First-principles data

| compound | symmetry | system | method | result |
|---|---|---|---|---|
| CaIn$_{2}$SnO$_{6}$ | #146 | under biaxial strain of +1.5% in the (10$\bar{1}$0) plane | HSE06 hybrid DFT | theoretical smallest direct gap 3.268 eV |
| PtTe | #166 | -2.4% uniaxial strain parallel to [1$\bar{1}$00] | vdW-DF3-opt1 | electronic density of states near the Fermi level (within about 0.2 eV) 0.473 states/eV per atom; mean Fermi speed 7.843 10⁵ m/s |
| In$_{2}$Al$_{2}$SbAs$_{3}$ | #115 | -1.5% uniaxial strain parallel to [001] | r2SCAN+SOC | volume 27 Å^3/atom |
| MoFe4 | I4/m | - | optPBE-vdW | volume 12 Å^3/atom |